Computed values

amorphous Si3N4 with 4.3×10¹⁴ cm⁻² NH2 and 4.3×10¹⁴ cm⁻² NH, reaction N-H* + HfCp2Me2 → N-Hf(C5H5)2Me* + CH4 (HfCp2Me2 = bis(cyclopentadienyl)dimethylhafnium) at a full inhibitor layer of acetic acid (bound by AcOH + NH2* → C2H3O2* + NH3; 4.3 per nm²), 1.16 nm² surface unit cell by HSE06-D3(BJ)//r2SCAN+rVV10 (remark: not checked against measurements; from a constrained structure, not a true saddle; its edge-sharing tetrahedra may be unusually reactive; one patch of a glass that a learned potential made; the slab has a lower form) => TS energy relative to separated reactants 1.10 eV, reaction barrier from the adsorbed state 2.00 eV, ΔETS, inhibited minus uninhibited surface, each at its best site 1.16 eV
bare W(110) slab, reaction MoOF4 → MoOF3* + F* at a full inhibitor layer of acetic acid (bound by AcOH → C2H3O2* + ½ H2; 7.4 per nm²), 1.48 nm² surface unit cell by optB88-vdW//r2SCAN+rVV10 (remark: not checked against measurements; an unconfirmed saddle; its electronic state is in doubt; the inhibitors move aside, over an unknown barrier; the top may be a constrained point on the way into the layer) => TS energy relative to separated reactants 0.88 eV, ΔETS, inhibited minus uninhibited surface, each at its best site 4.43 eV
amorphous SiO2 with 4.1 OH per nm², reaction O-H* + MoO2Cl2 → O-MoO2Cl* + HCl at a full inhibitor layer of acetic acid (bound by AcOH + OH* → C2H3O2* + H2O; 3.4 per nm²), 1.45 nm² cell by optB88-vdW//r2SCAN+rVV10 (remark: not checked against measurements; one patch of a glass that a learned potential made; the slab has a lower form) => TS energy relative to separated reactants 0.59 eV, reaction barrier from the adsorbed state 1.40 eV, energy change of reaction from isolated reactants to adsorbed products -0.10 eV, ΔE, separated reactants → separated products 0.33 eV
amorphous Al2O3 with 7.2 OH per nm², reaction O-H* + MoO2Cl2 → O-MoO2Cl* + HCl at a full inhibitor layer of 1,2,4-triazole (bound by triazole + OH* → C2H2N3* + H2O; 2.7 per nm²), 1.11 nm² cell by optB88-vdW//r2SCAN+rVV10 (remark: not checked against measurements; from a constrained structure, not a true saddle; one patch of a glass that a learned potential made; the slab has a lower form) => TS energy relative to separated reactants -0.39 eV, reaction barrier from the adsorbed state 0.97 eV
bare Ru(0001) slab, reaction TiCl4 → TiCl3* + Cl* at a full inhibitor layer of bis(dimethylamino)dimethylsilane (bound by SiMe2(NMe2)2 → SiC6H17N2* + ½ H2; 1.9 per nm²), less one molecule per cell,, 1.57 nm² surface unit cell by r2SCAN+rVV10 (remark: not checked against measurements) => TS energy relative to separated reactants -3.40 eV, reaction barrier from the adsorbed state 0.12 eV, ΔETS, inhibited minus uninhibited surface, each at its best site -0.08 eV, energy change of reaction from isolated reactants to adsorbed products -3.67 eV